First-principles data

Formula & Space group & Case & Method & Result \\
\hline
HfSSe & P2₁/m, no. 11 & ε_[001] = +1.6%, uniaxial & PBE+D3(BJ) & atomic volume 23 Å3/atom \\
Rb₂Ni₃S₄ & Fmmm, no. 69 & ε_[010] = -1.5%, uniaxial & vdW-DF-cx & calculated smallest valence-to-conduction band gap at the same k-point 0.752 eV \\
Ta2HfN3 & P-6m2 & - & PET-OMat-S (machine-learned potential) & enthalpy of formation -1.1 eV/atom \\
orthorhombic GeS & Pnma & - & r2SCAN+rVV10 & arithmetic mean of the Voigt and Reuss shear moduli 23.01 GPa; Young's modulus E in the Hill approximation 54.96 GPa; Poisson's ratio (Hill) 0.194 \\
BiSbS₃ & C2, no. 5 & (100)-plane biaxial strain: +3.6%, cell clamped out of plane & r²SCAN & calculated smallest valence-to-conduction band gap at the same k-point 1.715 eV \\
ordered Ta₀.₅Nb₀.₅O₂ & Cmmm, no. 65 & pressurized to 8 GPa & GGA-PBE & lattice constant a 6.961 Å; b 6.969 Å; cell parameter along the c axis 2.871 Å; mass density 8.056 g/cm3; average nearest-neighbor distance 2.003 Å; shortest Nb–neighbor distance in the first coordination shell 2.013 Å \\
LiCrRu2 & Fm-3m & +1% biaxial strain in the (001) plane & PET-MAD-S 1.6 (machine-learned potential) & ΔE vs. the undeformed cell 2.971 meV per atom; direction-averaged in-plane stress σip (positive for tension) 3.951 GPa \\
Zn₃CdSn₂O₈ & Pm, no. 6 & ε_[001] = -3.6%, uniaxial & GGA-PBEsol & atomic volume 12 Å3/atom \\